Computed values

Crystal; Symmetry; System; Theory; Remark; Result
gas-phase dissociative ionization e⁻ + Hf(OEt)3 → Hf(OEt)2⁺ + OEt + 2 e⁻; -; -; r2SCAN-D4//ωB97X-D3(BJ); "not checked against measurements; a structure keeps a stray imaginary mode"; thermochemical threshold energy at 0 K 10.81 eV
ligand substitution [Hg(NH3)(H2O)5]²⁺ + NH3 ⇄ [Hg(NH3)2(H2O)2]²⁺ + 3 H2O in aqueous medium; -; -; r2SCAN-D4/SMD//B3LYP-D4 with 12 explicit outer waters; "the same calculation in ωB97M-V/SMD missed its lab check; the method's mean absolute error on like measurements is 1.9 log units"; log10 of the binding constant at 25 °C 7.7
amorphous In-Ga-Zn oxide (In:Ga:Zn = 2:1:3); -; "Zn atom (bonded to 4 O; 3.88 Å from the defect) at an O vacancy holding one H (charge +1; as H on metal; the missing O was bonded to 1 In, 1 Ga and 2 Zn; nearest metals Ga at 1.8 Å, Zn at 2.0 Å, Zn at 2.4 Å, In at 2.6 Å and Zn at 3.5 Å)"; LAK on r2SCAN geometries; "such values missed their lab check; a learned potential made the glass"; quadrupole coupling C_Q of ⁶⁷Zn 30.2 MHz
tetragonal (P42/nmc) Hf0.5Zr0.5O2 with S on 3.12% of the anion sites; -; zero external stress, random alloy modelled by one Hf16Zr16O62S2 SQS; HSE06 hybrid DFT; "not checked against measurements; the tetragonal cell is distorted, and is tetragonal only on average; the cell is held, and may deform if free"; mean optical permittivity 4.67
the aqueous cleavage of the Si-N bond of Si(NH2)3-N(CH3)SiH3 (a cluster model of SiCN) by OH⁻; -; 3 further explicit waters, etchant at 1 mol/L, associative path; B3LYP-D4/C-PCM; "this method missed its lab check; ωB97M-V's Si-N barriers are far below those from measured etch rates"; Gibbs energy rise at 25 °C (between the two points that set ωB97M-V's barrier) 76.5 kJ/mol
the gas-phase silylation GaF3 + SiH4 → Ga(SiH3)F2 + HF; -; -; ωB97X-D3(BJ); -; "Ga-F distance (reacting bond in the first reactant) 1.73 Å; Ga-F Mayer bond order (reacting bond in the first reactant) 1.06; Hirshfeld charge on the Ga in the first reactant 0.83 e; H-Si distance (reacting bond in the second reactant) 1.48 Å; H-Si Mayer bond order (reacting bond in the second reactant) 0.96"
aqueous half-reaction [SnCl4(H2O)2] + 2 e⁻ ⇌ [SnCl4]²⁻ + 2 H2O; -; -; LC-ωPBE-D3(BJ)/SMD//B3LYP-D4 with no outer waters and a literature proton hydration energy; "the same calculation in ωB97M-V/SMD missed its lab check; the method's mean absolute error on like measurements is 0.44 V"; standard reduction potential vs SHE -0.02 V
amorphous SiO2 surface with an OH density of 4.1 nm⁻²; -; "reaction O-H* + RuCp2 → O-Ru(C5H5)* + CpH (RuCp2 = bis(cyclopentadienyl)ruthenium) at a full inhibitor layer of butylphosphonic acid (bound by BuPO3H2 + OH* → PC4H10O3* + H2O; 3.4 per nm²), less one molecule per cell,, in-plane cell area 1.45 nm²"; HSE06-D3(BJ)//r2SCAN+rVV10; "not checked against measurements; one patch of a glass that a learned potential made; the separated products may be too high; the slab has a lower form"; reaction energy (from the separated reactants to the separated products) 2.09 eV
Nb; Im-3m; free-standing (110) nanofilm (thickness 0.94 nm), 4 monolayers; RPBE on rescaled r2SCAN geometries; -; density of states at the Fermi level 1.38 states/(eV atom)
one Cu adatom on Cu(111) with substitutional Ge at x = 0.25 in the first atomic layer; -; -; r2SCAN+rVV10; "this method missed its lab check on metal adatoms; the added element's arrangement is assumed"; adsorption energy from the free atom (negative if bound) -2.871 eV
gas-phase dissociative ionization e⁻ + SiH2Et → SiH2⁺ + C2H5 + 2 e⁻; -; -; PBE0-D3(BJ)//ωB97X-D3(BJ); not checked against measurements; thermochemical threshold energy at 0 K 11.66 eV
crystalline Si3Ge (P-4m2) with 2.5×10²⁰ cm⁻³ of Bi impurities at 2.08% Ge-site occupancy; -; atomically ordered alloy, neutral dopants on a regular lattice, r2SCAN cell of the dopant-free crystal, SOC off; LAK on r2SCAN geometries; "the same calculation in HSE06 missed its lab check; the sampled k-points may miss some valleys"; "optical effective mass (undoped host with as many electrons in jellium) 0.450 m_e; unscreened plasma energy (undoped host with as many electrons in jellium) 0.877 eV"
Y2CuGe6; Amm2; after r2SCAN structural relaxation, unit cell with b < a < c; LAK; -; "product ρλ of resistivity and mean free path (constant mean free path, along a) 23.1 ×10⁻¹⁶ Ω m²; product ρλ of resistivity and mean free path (constant mean free path, along b) 21.3 ×10⁻¹⁶ Ω m²; product ρλ of resistivity and mean free path (constant mean free path, along c) 37.8 ×10⁻¹⁶ Ω m²; product ρλ of resistivity and mean free path (constant mean free path, from the conductivity's mean over directions) 25.7 ×10⁻¹⁶ Ω m²"
SnO2 (P42/mnm) with Nb on 6.25% of the Sn sites (1.7×10²¹ cm⁻³); -; periodic array of neutral dopants, at the undoped r2SCAN lattice, no spin-orbit coupling; TASK on r2SCAN geometries; "not checked against measurements; dopant states pin the Fermi level, so the carrier count is an estimate"; "mean energy of the lowest majority-spin Nb d level in the conduction band (above the valence band edge) 3.11 eV; bottom of the lowest majority-spin Nb d level in the conduction band (above the valence band edge) 3.01 eV; top of the lowest majority-spin Nb d level in the conduction band (above the valence band edge) 3.16 eV; filling of the lowest majority-spin Nb d level in the conduction band 95 %; share on Nb of the lowest majority-spin Nb d level in the conduction band 76 %"
a free-standing (100) film of 10 cation layers cut from tetragonal (P42/nmc) Hf0.5Zr0.5O2; -; indexed on a 3.6 × 3.6 × 5.2 Å cell, Hf and Zr in alternate planes, bare; r2SCAN+rVV10; "not checked against measurements; it may have no barrier to the lower form; only metastable"; "mean bond length of O bound to 2 cations (at the surface) 2.06 Å; mean Bader charge of O bound to 2 cations (at the surface) -1.26 e; mean bond length of O bound to 3 cations (at the surface) 2.16 Å; mean Bader charge of O bound to 3 cations (at the surface) -1.31 e"
an S vacancy near the interface of amorphous Al2O3 on monolayer MoS2; -; 1.5 Å into the monolayer MoS2 from interface 2, at a site bonded to 3 Mo; HISS; "one site in one model; the same calculation in HSE06 missed its lab check"; transition level above valence band of monolayer MoS2 (+1/0) 0.12 eV
the reaction MoO(NH2)Cl3* + H* → MoO(NH2)Cl2* + HCl* on Mo/N-terminated β-Mo2N(001); -; -; RPBE//rev-vdW-DF2; "close to its periodic image, so may depend on the cell's size; probably too high; only an estimate, as no saddle converged"; activation barrier from the separately adsorbed reactants 1.44 eV
S in place of one Nb atom 1.2 Å below the Si-terminated NbSi2(10-12) surface; -; S relaxes off the site; rev-vdW-DF2; "this method missed its lab check on pure metals; metastable, as the impurity lies lower away from the site"; "substitution energy (S taken from gaseous H2S minus H2, Nb returned to solid Nb) 1.36 eV; segregation energy (from the like site 4.1 Å deep, negative if this site is favored) -2.40 eV"
surface reaction HCN_ads → CH_ads + N_ads on NiSi(010) terminated by both Ni and Si atoms (axis convention b < a < c); -; -; RPBE//rev-vdW-DF2; -; "activation barrier from the adsorbed reactant 1.26 eV; energy of the transition state relative to the gas-phase reactant 0.07 eV"
InSb; -; aluminum substitutional on indium (Al_In), each chemical potential set to the energy per atom of the pure element; r2SCAN+rVV10 with HSE06 band edges; "an unsure finite-size correction; not checked against measurements"; "formation energy with Fermi level in mid gap -0.01 eV; most stable charge with Fermi level in mid gap 0.00 e"
gas-phase reaction Hf(CH3)2Cp2 + cyclo[CH2SiH2CH2SiH2] → Hf(CH2SiH2CH2SiH2CH3)(CH3)Cp2; -; "second reactant: a molecular model of a carbosilane ring of two Si; surface modeled: a low-k organosilicate"; ωB97M-V//ωB97X-D3(BJ); another of the model's groups binds in the highest saddle, which may lie too low; "Eckart tunneling factor at the highest transition state (100 °C) 1; Eckart tunneling factor at the highest transition state (200 °C) 1; Eckart tunneling factor at the highest transition state (300 °C) 1; Eckart tunneling factor at the highest transition state (400 °C) 1"
low-density a-InGaZnO4 model with ρ = 5.24 g·cm⁻³; -; O atom (bonded to 1 In, 1 Ga and 1 Zn at 1.80 to 2.05 Å), undefected host, quenched structure no. 4; HSE06 on r2SCAN geometries; "such values missed their lab check; a learned potential made the glass"; quadrupole coupling C_Q of ¹⁷O -5.60 MHz
gas-phase dissociative ionization e⁻ + SnMe2Et → SnMeEt + CH3⁺ + 2 e⁻; -; -; PBE0-D3(BJ)//ωB97X-D3(BJ); not checked against measurements; thermochemical threshold energy at 0 K 11.69 eV
gas-phase dissociation BCl3(NH3)⁻ (in loosely held pieces) → BCl2(NH3)⁻ (as loosely held pieces) + Cl; -; -; ωB97M-V//ωB97X-D3(BJ); "not checked against measurements; the ion is at best metastable; a dipole-bound anion wouldn't show in this basis"; dissociation energy at 0 K 4.18 eV